formula; space group; system; functional; remark; result
Ru(acac)3 adsorbed on Al-terminated RuAl(100) precovered with 1.9 CH3CH(CH2)CH3 per nm²; -; 1.61 nm² cell, acac: acetylacetonate; RPBE//rev-vdW-DF2; the same calculation in rev-vdW-DF2 missed its lab check on clean surfaces; "adsorption energy (negative if bound) -0.12 eV; change in adsorption energy from the clean surface (positive if weaker) 0.75 eV"
amorphous In-Zn-O with In:Zn = 1:3; -; "Zn atom (bonded to 4 O; 2.46 Å from the defect) at interstitial H (charge +1; as a hydroxyl; nearest metals Zn at 2.3 Å, Zn at 2.5 Å, Zn at 2.5 Å, Zn at 2.5 Å and In at 2.6 Å)"; r²SCAN; "such values missed their lab check; a learned potential made the glass"; "quadrupole coupling C_Q of ⁶⁷Zn 51.3 MHz; field-gradient asymmetry η 0.17"
h-BN; P63/mmc, No. 194; nearest-neighbor Vac_N–B_N pair, at the measured lattice, charge 0, spin 1/2, about Cs symmetry, nucleus: B with 1 N at 1.49 Å and 1 B at 1.63 Å, 1.63 Å from the atom with the most spin; r2SCAN on HSE06 geometries; the sign means little, as η is near 1; quadrupole coupling eQVzz/h of ¹¹B 3.47 MHz
Dy2O3; Ia-3; Pb on Dy's site, on the 8a site with 6 O neighbours at a mean 2.28 Å; DD-RSH-CAM; this method missed its lab check; highest stable charge 1 e
H in place of one Ni atom in the top plane of the Ni-terminated δ-Ni2Si(100) surface; -; axes b < a < c, H sits at the side of the vacancy, whose formation is included; rev-vdW-DF2; -; "height of H above the clean surface's top atoms 0.39 Å; displacement of H from the lattice site 2.36 Å; distance from H to the nearest Ni 1.63 Å; Bader charge of H -0.19 e; largest displacement of a host atom 0.38 Å"
(111) face of bare silver; -; ordered monolayer of the phosphonic acid C6H6F9O3P (R-PO(OH)2 → RPO3H* + ½ H2, R = 1H,1H,2H,2H-perfluorohexyl), 2.32 molecules per square nanometre, with 1 in the computational cell; BEEF-vdW on rev-vdW-DF2 geometries; "this kind of calculation missed its lab check; such changes were mostly too negative"; change in work function on coating 0.89 eV
amorphous In-Zn-O with In:Zn = 5:1; -; "O atom (of a hydroxyl; neighbours In at 2.17 Å (which has 6 O), In at 2.25 Å (6 O), In at 2.25 Å (5 O); H at 0.987 Å; 0.99 Å from the defect) at interstitial H (charge +1; as a hydroxyl; nearest metals In at 2.6 Å, In at 2.7 Å, In at 2.7 Å, In at 2.8 Å and In at 2.8 Å)"; LAK ΔSCF on r2SCAN geometries; "a learned potential made the glass; without the cell's charged background, about 0.2 eV higher per unit of positive charge"; core-level O 1s binding-energy shift (relative to its element's mean in the defect-free film) 1.77 eV
HfSiO4; I41/amd; Sc on Hf's site, charge +1, spin 1, about C1 symmetry, nucleus: O with 1 Si at 1.60 Å, 1 Hf at 2.19 Å and 1 Sc at 2.29 Å, 2.73 Å from the atom with the most spin; r2SCAN on HSE06 geometries; a lower, rearranged state exists; net spin on the atom (in its Voronoi cell) 0.114 electrons
Si–O bond cleavage in Si(OSiH3)F2-OSiH3 (a cluster model of SiO2) by H3PO4 in aqueous solution; -; no further explicit waters, etchant at 1 mol/L, associative path; ωB97M-V/SMD//B3LYP-D4; "this method missed its lab check; the change with temperature is unreliable"; "Gibbs energy barrier at 80 °C (largest rise from the reactants or any minimum reached first) 73.8 kJ/mol; log10 of the Eyring rate per bond in s⁻¹ (80 °C, 1 mol/L of etchant) 2.0; Gibbs energy barrier at 160 °C (largest rise from the reactants or any minimum reached first) 89.5 kJ/mol; log10 of the Eyring rate per bond in s⁻¹ (160 °C, 1 mol/L of etchant) 2.2"
reaction Rh(hfac)(CO)2* → Rh(CO)2* + hfac* on Rh(211) precovered with 11.2 B per nm²; -; 1.78 nm² cell, hfac: hexafluoroacetylacetonate; RPBE//rev-vdW-DF2; "the surface itself rearranges; DFT didn't follow the whole path; it binds differently on the clean surface; the clean surface's value is doubtful"; energy of the transition state less that on the clean surface, both relative to the gas 0.81 eV
AbbA–CaaC–AccA–CaaC-stacked 4L GaSe; -; sites labeled bottom to top, uppercase for anions and lowercase for cations; LDA; not checked against measurements; "spacing between the facing atomic planes of layers 1 and 2 (from the bottom) 3.097 Å; spacing between the facing atomic planes of layers 2 and 3 (from the bottom) 3.143 Å; spacing between the facing atomic planes of layers 3 and 4 (from the bottom) 3.144 Å"
solid Fe(C6H6O)(CO)3 (C6H6O has SMILES C=c1ccoc1=C); -; molecular crystal, space group P2/c, 4 formula units per primitive cell; rev-vdW-DF2; "this method missed its lab check on differences between like compounds; probably too high, as the crystal has no thermal expansion or disorder"; sublimation entropy at 298 K and 1 bar 203 J/(mol K)
zinc-blende ZnS; -; nearest-neighbor H_i–Ag_Zn pair, charge 0, atom: S with 3 Zn at 2.29 to 2.31 Å and 1 Ag at 2.42 Å, 2.4 Å from the defect; PBEsol ΔSCF on r2SCAN geometries; such values missed their lab check, which had only other elements; core-level S 2p binding-energy shift (relative to the perfect crystal) -0.29 eV
lone Pb ad-atom on Pt(100); -; -; r2SCAN+rVV10; -; "distance to the nearest Pt atom (at the easiest hop's saddle) 2.65 Å; height above the clean surface's outermost atom (at the easiest hop's saddle) 2.26 Å; Bader charge (at the easiest hop's saddle) 0.78 e; magnitude of its Hirshfeld spin moment (at the easiest hop's saddle) 0.00 μB"
CuAl2; I4/mcm, No. 140; interstitial N paired with Ru substituting for Cu, θ-phase supercell with 96 lattice sites; r²SCAN; -; Ru-N distance (in the most stable configuration found) 3.84 Å
amorphous Ga-Zn-O with Ga:Zn = 5:1; -; "Ga atom (bonded to 5 O; 3.39 Å from the defect) at an O vacancy with one H 2.1 Å away (charge -1; as H on metal; the missing O was bonded to 3 Ga; the metals nearest to the vacant site are Ga at 1.5 Å, Ga at 1.6 Å, Ga at 2.1 Å, Ga at 3.2 Å and Zn at 3.3 Å)"; LAK on r2SCAN geometries; "such values missed their lab check; a learned potential made the glass; metals trap two of the electrons"; quadrupole coupling C_Q of ⁷¹Ga 26.5 MHz